Computed values

* zinc-blende GeSi (F-43m), Mg on Si's site, ordered model, neutral, 2 unpaired electrons: HSE06 (remark: rough, as its electronic state depends on the k-points) nearest-neighbor Mg–Ge distance 2.55 Å, bond-stretching force constant k between Mg and its nearest Ge neighbor 5.4 eV/Å², Mg–Ge distance (2nd to 4th nearest Ge atoms) 2.57 Å, Mg–Ge stretching force constant for the 2nd to 4th nearest Ge atoms 4.1 eV/Å²